- Ba6Ag5Au (space group Cmmm): r²SCAN distance between the nearest barium and gold atoms 3.47 angstrom, distance between the nearest barium and silver atoms 3.49 angstrom
- BaCl$_{4}$ (space group P$\bar{1}$): r²SCAN+rVV10 shifted to the HSE06 gap refractive index for 589 nm light polarised at an angle of 39° to the b-axis 1.70, n (λ = 589 nm, E at 24° to c) 1.72, index of refraction at 589 nm along a principal axis tilted 43° from a 2.51